hydroxylated (101) face of α-cristobalite SiO2 with 4.9 OH nm⁻² present as single silanols, band of the Hf-O stretch of OH bonded to Hf (mixed with the Ti-O stretch of O bonded to C, Hf and Ti; Hf-O stretch of O bonded to Hf and Ti; 2 modes per cell) at the reacting site after the step Hf-O-H* + Ti(OMe)4 → Hf-O-Ti(OMe)3* + MeOH (earlier: HfCl4 binds at O-H and loses Cl as HCl, then H2O replaces the grafted group's Cl with OH, releasing HCl (three times)), slab model with a cell area of 1.6 nm² | rev-vdW-DF2 (remark: the product may have lower forms) | average bond length for the stretching mode: 2.059 Å